F-43m AlSb(110) on Ia-3 Gd2O3(110) was studied in r2SCAN+rVV10, where its work of separation equals 0.793 J m-2, its minimum interfacial distance equals 1.76 Å and its dipole potential step across the interface equals 2.33 eV.